A Pt dopant on a Ni site (Pt_Ni) (site 2 of 3) in Ni7W [P-6m2] (sublattice concentration 1/21) was studied in DFT-LDA, where its density of states within about 0.4 eV of the Fermi energy equals 1.287 states/eV per atom.
A neutral vacant Si site (Va_Si) (site 3 of 4) in Si7C3 [I-4m2] (50-atom cell, C-rich growth conditions) was studied in DFT (PBEsol), where its formation enthalpy equals -3.86 eV.
Within r2SCAN meta-GGA, a Cu dopant on a Zn site (Cu_Zn) in ordered Mg2.5Zn0.5Ga [P63/mmc] (sublattice concentration 1/6) (remark: doubtful) is found to have a substitution energy E_sub of -0.26 eV.
The (11-20) surface of ScIn3GaN5 [R3m] (6.9 Å film) was studied in HSE06 hybrid DFT, where its surface energy per unit area equals 1.44 J/m2.
A neutral Sc vacancy (next to 8 Au and 6 In) in Sc2Au3In [P-3m1] (36-atom cell) was studied in HSE06 hybrid DFT, where its density of states within about 0.4 eV of the Fermi energy equals 0.409 states/eV per atom.
Pb2RuKO6 (010) [P21/c] (t_film = 9.4 Å) was studied in PBEsol+DMFT, where its largest long-lived d-shell local moment in the paramagnetic state equals 1.323 μB and its largest unscreened (instantaneous) d-shell local moment equals 1.951 μB.
Within r2SCAN+D3(BJ), Al5Ru6Mo [Immm] is found to have a density of states within about 0.4 eV of the Fermi energy of 0.486 states/eV per atom.
Pt substituting for Co in Ta2CoSi2 [C2/m] (1 in 6) was studied in HSE12s, where its density of states within about 0.4 eV of the Fermi energy equals 0.307 states/eV per atom.
Within HSE06 hybrid DFT, Ag4YLa5 (110) [P4/mmm] (t_film = 10.6 Å) is found to have a density of states within about 0.2 eV of the Fermi energy of 0.908 states/eV per atom.
AlTi8S9 [R3m] (distant pair) was studied in r2SCAN meta-GGA, where its density of states within about 0.4 eV of the Fermi energy equals 0.344 states/eV per atom.
A neutral Sb-on-Co antisite (4-fold site) in MgCo6SbAs3 [P-6m2] (33-atom cell) was studied in r2SCAN meta-GGA, where its avg. 1NN radial relaxation around the defect (+ outward, − inward) equals 0.364 angstrom and its maximum host-atom displacement equals 0.816 angstrom.
Within DFT (PBEsol), an As dopant on an Al site (As_Al) in manganese aluminum [Pm-3m] (sublattice concentration 1/16) is found to have a density of states within about 0.4 eV of the Fermi energy of 0.969 states/eV per atom, a spin polarization P close to the Fermi level of -76.46 % and a largest single-site spin moment (m_max) of 1.706 μB.
A Te dopant on a Cd site (Te_Cd) in cadmium indate [I41/amd] (sublattice concentration 1/4) was studied in rev-vdW-DF2 (remark: doubtful), where its net μ_spin per cell equals 0.109 μB and its largest single-site spin moment (m_max) equals 0.041 μB.
A P dopant on an Ag site (P_Ag) in tetragonal silver gallium sulfide (sublattice concentration 1/10) was studied in WC (remark: doubtful: it includes the strain energy of another functional's geometry), where its substitution energy E_sub equals 2.41 eV.
A Zn dopant on an Al site (Zn_Al) (site 1 of 3) in Al6Co5Rh [P4/mmm] (sublattice concentration 1/24) was studied in r2SCAN meta-GGA, where its density of states within about 0.4 eV of the Fermi energy equals 0.386 states/eV per atom.
AuNi2MgN [P4/mmm] was studied in PBEsol+DMFT, where its largest long-lived d-shell local moment in the paramagnetic state equals 0.124 μB and its largest unscreened (instantaneous) d-shell local moment equals 1.039 μB.